| crystal | case | functional | remark | result |
|---|---|---|---|---|
| amorphous Al2O3 | reaction Al-O + CH3OH → Al-OCH3 + H-O of one molecule with one Al-O bond, at one 1.73 Å bond picked for a low transition state, with the attacked Al bonded to 4 O, and the leaving O to 3 Al at angles of 127° and 134° to the bond, with the molecule beside it, before it reacts | r2SCAN+rVV10 | a learned potential made the glass; other bonds change too | distance between the attacked Al and the leaving O 1.72 Å; d(Al–O) between the attacked atom and the O from the molecule 2.87 Å; internuclear distance r from the transferred H to the O of the attacking molecule 1.02 Å; leaving O–transferred H separation 1.56 Å |
| MgAl2O4 in non-crystalline form | reaction Al-O + H2O → Al-OH + H-O of one molecule with one Al-O bond, at one 1.84 Å bond picked for a low transition state, with the attacked Al bonded to 5 O, and the leaving O to 2 Al and 1 Mg at angles of 94° and 141° to the bond, with the molecule beside it, before it reacts | r2SCAN+rVV10 | a learned potential made the glass; other bonds change too | distance between the attacked Al and the leaving O 1.82 Å; d(Al–O) between the attacked atom and the O from the molecule 3.56 Å; internuclear distance r from the transferred H to the O of the attacking molecule 1.01 Å; leaving O–transferred H separation 3.25 Å |
| Al2SiO5 in non-crystalline form | reaction Al-O + HF → Al-F + H-O of one molecule with one Al-O bond, at one 1.8 Å bond picked as typical, with the attacked Al bonded to 4 O, and the leaving O to 1 Si and 2 Al at angles of 92° and 138° to the bond, in the product | r2SCAN+rVV10 | a learned potential made the glass | distance between the attacked Al and the leaving O 3.00 Å; d(Al–F) between the attacked atom and the F from the molecule 1.72 Å; internuclear distance r from the transferred H to the F of the attacking molecule 3.39 Å; leaving O–transferred H separation 1.00 Å |
| Zr2Al2O7 in non-crystalline form | reaction Al-O + H2O → Al-OH + H-O of one molecule with one Al-O bond, at one 1.81 Å bond picked as typical, with the attacked Al bonded to 5 O, and the leaving O to 1 Al and 2 Zr at angles of 112° and 133° to the bond, at the transition state | r2SCAN+rVV10 | a learned potential made the glass; other bonds change too; the attacked bond doesn't fully break; a higher saddle may lie on the way | distance between the attacked Al and the leaving O 1.90 Å; d(Al–O) between the attacked atom and the O from the molecule 2.15 Å; internuclear distance r from the transferred H to the O of the attacking molecule 1.42 Å; leaving O–transferred H separation 1.07 Å |
| HfAl2O5 in non-crystalline form | reaction Al-O + NH3 → Al-NH2 + H-O of one molecule with one Al-O bond, at one 1.85 Å bond picked as typical, with the attacked Al bonded to 5 O, and the leaving O to 3 Al at angles of 100° and 131° to the bond, with the molecule beside it, before it reacts | r2SCAN+rVV10 | a learned potential made the glass; other bonds change too | distance between the attacked Al and the leaving O 1.87 Å; d(Al–N) between the attacked atom and the N from the molecule 3.26 Å; internuclear distance r from the transferred H to the N of the attacking molecule 1.03 Å; leaving O–transferred H separation 2.32 Å |
| Al3O3N in non-crystalline form | reaction Al-O + H2O → Al-OH + H-O of one molecule with one Al-O bond, at one 1.72 Å bond picked as typical, with the attacked Al bonded to 3 O and 1 N, and the leaving O to 3 Al at angles of 109° and 144° to the bond, at the transition state | r2SCAN+rVV10 | a learned potential made the glass; other bonds change too; the attacked bond doesn't fully break | distance between the attacked Al and the leaving O 1.83 Å; d(Al–O) between the attacked atom and the O from the molecule 1.95 Å; internuclear distance r from the transferred H to the O of the attacking molecule 1.06 Å; leaving O–transferred H separation 1.43 Å |